DFT results

According to r²SCAN with HSE06 band edges, a substitutional sodium impurity (Na_Si) in silicon (with the pure elements as reservoirs) (remark: not checked against measurements) has a formation energy with Fermi level in mid gap of 3.94 eV and a most stable charge with Fermi level in mid gap of 0.00 e.
At the r²SCAN with half a core hole level, an O atom (of a hydroxyl; neighbours Zn at 2.09 Å (which has 4 O), In at 2.18 Å (5 O), In at 2.23 Å (5 O); H at 1.027 Å; 1.03 Å from the defect) at interstitial H (charge +1; as a hydroxyl; nearest metals In at 2.4 Å, In at 2.6 Å, Zn at 2.8 Å, Zn at 2.8 Å and Ga at 2.8 Å) in a-InGaZnO4 cooled at a rate of 270 × 10¹² K/s (1 eV broadening, energy scale calibrated to ZnO's measured peak) (remark: not checked against measurements; a learned potential made the glass) shows a peak cross-section of the O K-edge absorption (1st of 4 peaks) of 0.77 Mb, a peak cross-section of the O K-edge absorption (2nd of 4 peaks) of 0.89 Mb, a peak cross-section of the O K-edge absorption (3rd of 4 peaks) of 1.22 Mb and a peak cross-section of the O K-edge absorption (4th of 4 peaks) of 0.57 Mb.
At the r²SCAN+rVV10//rev-vdW-DF2 level, surface-bound SiCl3N(CH3)2 on silicon-terminated C54-TiSi2(111) (remark: the same calculation in rev-vdW-DF2 missed its lab check) shows an adsorption energy (negative if bound) of -0.67 eV and a formation energy (against CH4(g), NH3(g), SiH4(g), HCl(g) and H2(g)) of -1.68 eV.
At the PBE0-D3(BJ)//ωB97X-D3(BJ) level, the gas-phase dissociative ionization e⁻ + TeHMe → TeMe + H⁺ + 2 e⁻ (remark: not checked against measurements) shows a thermochemical threshold energy at 0 K of 16.26 eV.
According to RPBE on rescaled rev-vdW-DF2 geometries, hydrogen interstitial in the subsurface region of Ru(0001) (1.7 H atoms/nm², most stable site 2.15 to 4.3 Å deep) (remark: the same calculation in rev-vdW-DF2 missed its lab check on pure metals) has an absorption energy (H taken from gaseous ½ H2, negative if exothermic) of 0.49 eV and an energy relative to H on the surface of 0.95 eV.
According to HSE, interstitial nickel (Ni_i) in polar orthorhombic hafnia in Pca2_1 (in the lowest form on its migration path) (remark: not checked against measurements) has a relaxation volume (charge 0) of 7.6 Å³.
At the rev-vdW-DF2 level, the reaction 2 Mo(s) + NH3(g) → Mo2N(s) + 3/2 H2(g) (remark: not checked against measurements) shows an electronic reaction energy of -0.29 eV, a reaction free energy with each gas at 1 bar (200 °C) of -0.78 eV, a reaction free energy with each gas at 1 bar (300 °C) of -0.82 eV and a reaction free energy with each gas at 1 bar (400 °C) of -0.86 eV.
According to harmonic transition-state theory on r²SCAN+rVV10//rev-vdW-DF2, BCl* → B* + Cl* on Mo(110) (remark: the same calculation in rev-vdW-DF2 missed its lab check on barriers) has a log10 of the forward rate constant in s⁻¹ (200 °C) of 8.7, a log10 of the forward rate constant in s⁻¹ (300 °C) of 9.2, a log10 of the forward rate constant in s⁻¹ (400 °C) of 9.7 and a log10 of the backward rate constant in s⁻¹ (300 °C, per site at unit coverages) of 2.6.